Calculated properties

At the DFT-PBEsol level, ScNi2In (Fm-3m) shows a density of states N(E) averaged over approximately E$_{F}$ ± 0.2 eV of 0.638 states/eV per atom and an average Fermi velocity of 4.831 10⁵ m/s.